Crystal	Space group	Method	Result
C28H26Mn2N4O10	P-1	hybrid DFT (HSE06)	computed direct band gap 2.79 eV
C$_{10}$H$_4$Cl$_5$NO$_2$S	P$\bar{1}$	r2SCAN+rVV10	heat of formation -0.03 eV per atom
K$_2$AlF$_5$·H$_2$O	Cmcm	DFT (r2SCAN)	hole effective mass along a 15 m_e; effective mass of holes in the b direction 21 m_e; effective mass of holes in the c direction 34 m_e
Ti$_{12}$RhGa$_3$	P4/mmm	DFT (r2SCAN)	magnetic moment 0.00 μB/atom